DFT results

crystal; case; theory; remark; result
a-InGaO (In:Ga = 1:5); "Ga atom (bonded to 4 O; 2.46 Å from the defect) at an O vacancy holding two H (charge +2; as one H on metal and a hydroxyl; the missing O was bonded to 1 In and 2 Ga; nearest metals Ga at 1.8 Å, Ga at 1.9 Å, In at 2.5 Å, Ga at 3.2 Å and Ga at 3.6 Å)"; LAK on r²SCAN geometries; "such values missed their lab check; a learned potential made the glass; the sign means little, as η is near 1"; quadrupole interaction constant C_Q of the ⁷¹Ga nucleus -15.9 MHz
bare β-Si₃N₄ (0001) surface; "N atom (in C6H17N2Si; bonded to 2 C and Si, and to Si of the surface; N-C 1.49 to 1.50 Å, N-Si 2.14 Å, N-surface Si 1.80 Å) of reacted SiMe2(NMe2)2 (split into C6H17N2Si (on N and Si) and H (on N)), coverage 0.67 per nm²"; r²SCAN+rVV10; "the surface is metastable, as it has a lower form; other products may be lower"; z coordinate relative to the highest non-hydrogen atom of the slab without adsorbate 1.4 Å